Calculated properties

formula	case	theory	remark	shortest Ag–X distance (X = any atom) [Å]
an extra Ag atom in amorphous TiO2	charge +2, mean over cells' lowest sites	r2SCAN	this method missed its lab check; a learned potential made the glass; charge or spin leaves the guest in some cells	2.08
one extra Ag atom in organosilicate glass (SiCOH) with a 1:1 methyl:Si ratio	defect charge 0, energetically preferred site of each cell, arithmetic mean over cells	r2SCAN	this method missed its lab check; the glass is a bond-switching model	2.59